{"formula": "AlGa₃P₂Sb₂", "sg": "Pm, #6", "xc": "PET-MAD-S 1.6 (machine-learned potential)", "energy of formation [eV per atom]": -0.3}
{"formula": "CsCu₂F₃", "sg": "Immm, #71", "xc": "PBEsol", "energy of formation [eV per atom]": -1.4}
{"formula": "WZrMo₂S₈", "sg": "P6̄m2, #187", "xc": "HSE06+D3(BJ)", "energy of formation [eV per atom]": -1.1}
{"formula": "Co2N", "sg": "Pnnm", "xc": "PET-OMat-S (machine-learned potential)", "energy of formation [eV per atom]": 0.0}
{"formula": "Ag₄InBi₃Sb₄", "sg": "Pm, #6", "xc": "OFR2", "remark": "doubtful: it relaxed to a cell whose proportions differ from the given one's by over 8%", "energy of formation [eV per atom]": 0.1}
{"formula": "CdZn₂Te₃", "sg": "P31m, #157", "xc": "PBEsol", "energy of formation [eV per atom]": -0.4}
{"formula": "ScZr₄Tl", "sg": "Cmmm, #65", "xc": "PBEsol", "energy of formation [eV per atom]": -0.1}
{"formula": "Y₄ZrScZn₆", "sg": "C2/m, #12", "xc": "PBEsol", "energy of formation [eV per atom]": -0.3}
{"formula": "Be₂PbS₃", "sg": "P3̄m1, #164", "xc": "SCAN+rVV10", "energy of formation [eV per atom]": -0.5}
{"formula": "Ag₂TeBr₄I₂", "sg": "I4/m, #87", "xc": "r²SCAN", "energy of formation [eV per atom]": -0.4}
{"formula": "Pb₃SnS₄", "sg": "C2/m, #12", "xc": "HSE06", "energy of formation [eV per atom]": -0.5}
{"formula": "W₃Mo₆MnCr₂", "sg": "Imm2, #44", "xc": "PBEsol", "energy of formation [eV per atom]": 0.1}
{"formula": "PbTi₂SnO₆", "sg": "Amm2, #38", "xc": "SevenNet-l3i5 (machine-learned potential)", "energy of formation [eV per atom]": -2.3}
{"formula": "BaCa2LaNi", "sg": "P4/mmm", "xc": "r²SCAN", "energy of formation [eV per atom]": -0.1}
{"formula": "LaIr₃Ni₂", "sg": "P6/mmm, #191", "xc": "PET-OMat-S (machine-learned potential)", "energy of formation [eV per atom]": -0.4}
{"formula": "Ti₂P", "sg": "P6̄2m, #189", "xc": "PET-OMat-S (machine-learned potential)", "energy of formation [eV per atom]": -1.1}
{"formula": "Ga₂Se₂Te", "sg": "R3̄m, #166", "xc": "r2SCAN+SOC", "remark": "doubtful: it includes the strain energy of another functional's geometry", "energy of formation [eV per atom]": -0.4}
{"formula": "SrPtAs", "sg": "I41md", "xc": "PET-MAD-S 1.6 (machine-learned potential)", "energy of formation [eV per atom]": -1.2}
{"formula": "CdZnSnO4", "sg": "Imma", "xc": "r2SCAN+rVV10", "energy of formation [eV per atom]": -1.6}
{"formula": "NbNiIrPt", "sg": "Pmmm, #47", "xc": "r²SCAN", "energy of formation [eV per atom]": -0.5}
{"formula": "CdSiF6", "sg": "R-3", "xc": "PET-MAD-S 1.6+D3(BJ) (machine-learned potential)", "energy of formation [eV per atom]": -3.1}
{"formula": "double perovskite NaK₂GaF₆", "xc": "r²SCAN", "energy of formation [eV per atom]": -3.1}
{"formula": "Sn₂S₃Te", "sg": "Pmn2₁, #31", "xc": "rVV10", "energy of formation [eV per atom]": -0.3}
{"formula": "Zr₃N", "sg": "P6₃22, #182", "xc": "LDA", "energy of formation [eV per atom]": -1.1}
{"formula": "SrSn₄", "sg": "I4/mmm, #139", "xc": "LDA", "remark": "doubtful: it includes the strain energy of another functional's geometry", "energy of formation [eV per atom]": -0.3}
{"formula": "Na₂PbSe₂O₈", "sg": "R3̄m, #166", "xc": "MACE-MPA-0 (machine-learned potential)", "energy of formation [eV per atom]": -1.3}
{"formula": "Cd₂MgZn₃S₂Se₄", "sg": "P1, #1", "xc": "r²SCAN", "energy of formation [eV per atom]": -1.0}
{"formula": "Rb₂Au₆SiGe", "sg": "R3m, #160", "xc": "PBEsol", "energy of formation [eV per atom]": -0.2}
{"formula": "Mg3ZnNi2In3", "sg": "P-62m", "xc": "optPBE-vdW", "energy of formation [eV per atom]": -0.1}
{"formula": "VFePtPd", "sg": "I4̄m2, #119", "xc": "PBEsol", "remark": "doubtful", "energy of formation [eV per atom]": -0.3}
{"formula": "CdIn₂GeSbAs₃", "sg": "Cm, #8", "xc": "OFR2", "energy of formation [eV per atom]": -0.2}
{"formula": "In₃P₂As", "sg": "P3̄m1, #164", "xc": "optB88-vdW", "energy of formation [eV per atom]": 0.0}